Simulation summary

DD-RSH-CAM run on YAG (Y3Al5O12) [#230], bismuth substituting for aluminum, lattice site of multiplicity 16 and Wyckoff letter a, bonded to 6 O, bond lengths averaging 1.92 Å finished: dNN(Bi–O) at q = +2 = 2.03 Å, off-centre displacement of the Bi atom at charge +2 = 0.00 Å, dNN(Bi–O) at q = 0 = 2.25 Å, off-centre displacement of the Bi atom at charge 0 = 0.00 Å